Calculated properties

PBEsol on r²SCAN+rVV10 geometries gives a free-standing (100) film of 6 cation layers cut from brookite (Pbca) TiO2 (indexed on a 9.2 × 5.4 × 5.1 Å cell, with 3 HF taken up on each face per 28 Å² cell) (remark: not checked against measurements; these methods wrongly put other TiO2 phases below rutile) an excess energy over bulk rutile (space group P42/mnm) and isolated HF at 0 K of -365.6 meV per cation and a ΔE_bulk of the parent crystal vs. rutile (P42/mnm) of -41.9 meV per cation.